initially bare GaN(10-10) surface at HCl coverage of 9.1 nm⁻², 0.99 nm² slab cell; rev-vdW-DF2//r2SCAN+rVV10 (remark: a rebuilt layer, which a real surface needn't reach); shift of the vacuum level from the unmodified surface (against the potential deep in the slab) 2.23 eV
free-standing brookite TiO<sub>2</sub>(001) slab with 2 cation layers, indices based on a 9.2 × 5.4 × 5.1 Å unit cell, bare surfaces; HSE06 on r2SCAN+rVV10 geometries (remark: not checked against measurements; these methods wrongly put other TiO2 phases below rutile); energy of the crystal that it was cut from relative to the bulk rutile (P42/mnm) phase -41.7 meV per cation
fluorinated Y<sub>2</sub>O<sub>3</sub>(111) surface of the bixbyite phase at a F coverage of 3.1 nm⁻², reaction YCl* + F* + HCl(g) → YCl2* + HF(g) at a top Y atom (originally bonded to 3 O and 3 F), 1.94 nm² slab cell; ωB97M-V//r2SCAN+rVV10 (remark: not checked against measurements; a state may be metastable); reaction energy of the ligand's uptake 0.04 eV
formation of the P(NCO)<sub>2</sub>⁻ product ion from gas-phase P(NCO)<sub>3</sub>⁻ by NCO loss; ωB97M-V//ωB97X-D3(BJ) (remark: not checked against measurements); dissociation energy at 0 K 2.69 eV